Computed values

Compound  Symmetry  Theory  Modulus of rigidity [GPa]  E [GPa]
Dy₆WO₁₂  P2₁/c  r2SCAN meta-GGA  68  178
AgAl₄Sb₃Te₂  I4̄m2  r2SCAN+rVV10  24  62
La₃RuN₅  P4/ncc  r2SCAN+rVV10  62  157
TiV₂O₇  Pa3̄  r2SCAN meta-GGA  39  98
Fe₃CoAs₄  Pm  r2SCAN meta-GGA  81  189
HfSnO3  R-3  r2SCAN+rVV10  25  63
AgNbSe3  Pnma  r2SCAN+rVV10  10  26
Li2CdBr4  Cmmm  r2SCAN+rVV10  14  36
CsAl₃SnSb₂  Ama2  r2SCAN meta-GGA  19  49
MgSnBi₂  I4̄2d  r2SCAN meta-GGA  13.9  36.8
K6Ni3Sb2P4  Cmcm  r2SCAN meta-GGA  12  31
Cs4Cu6O5  P63/m  r2SCAN+U  8  23